K₂O(111) (Fm-3m) on a RbTmO₂(10-14) (R-3m) substrate
functional: r2SCAN+rVV10 with HSE06 band edges
remark: 4f levels left out
band offset VBM(K₂O) − VBM(RbTmO₂): 1.78 eV
band offset CBM(K₂O) − CBM(RbTmO₂): -0.125 eV

BN(110) (F-43m) on a SrN₂O₆(110) (Pa-3) substrate
functional: r2SCAN+rVV10 with HSE06 band edges
band offset VBM(BN) − VBM(SrN₂O₆): 2.70 eV
band offset CBM(BN) − CBM(SrN₂O₆): 2.71 eV

BAs(110) (F-43m) with a Fe₄N(110) (Pm-3m) overlayer
functional: r2SCAN+rVV10
shortest interfacial contact distance: 2.07 Å
interfacial dipole: -0.873 eV

Au3Pt on amorphous SiO2
functional: r2SCAN
remark: a learned potential made the glass
gate electrode EWF: 4.94 eV
workfunction of the detached gate metal: 5.29 eV
W_sep (unrelaxed): 0.131 J/m2

InTaO₄(110) (P2/c) with a ZnGeP₂(110) (I-42d) overlayer
functional: r2SCAN+rVV10
work of separation per unit area: 1.45 J/m2
shortest interfacial contact distance: 1.86 Å
interfacial dipole: 0.253 eV

Al₂O₃(100) (C2/m) with a Ga₂O₃(100) (C2/m) overlayer
functional: r2SCAN+rVV10
work of separation per unit area: 1.72 J/m2
shortest interfacial contact distance: 1.97 Å
interfacial dipole: -0.183 eV

1L-Sb₂Te₃ in contact with TiN(100)
functional: r2SCAN+rVV10
Wad (unrelaxed): 0.705 J/m2
vertical distance between the monolayer and the surface: 3.07 Å
work function Φ of the contact: 2.82 eV
vacuum level with the sheet relative to that without it: 1.23 eV

ScSi/GaP(100)
functional: r2SCAN
specific interface energy γi: -0.727 J/m2

RuP₂(010) (Pnnm) on a GdGaO₃(100) (Pnma) substrate
functional: r2SCAN+rVV10 with HSE06 band edges
remark: 4f levels left out
band offset VBM(RuP₂) − VBM(GdGaO₃): 3.50 eV
band offset CBM(RuP₂) − CBM(GdGaO₃): -1.28 eV

Fm-3m KF(100) on Pnma BaI2(001), fit 2
functional: r2SCAN+rVV10 with HSE06 band edges
band offset VBM(KF) − VBM(BaI₂): -3.42 eV
band offset CBM(KF) − CBM(BaI₂): 1.08 eV

orthorhombic perovskite-structured NaTaO₃(010)/Ni(001) interface
functional: r2SCAN+rVV10
interface distance d_int: 1.99 Å

Hf4Ta2AlC5 in P63/mmc
functional: r2SCAN
B0: 220 GPa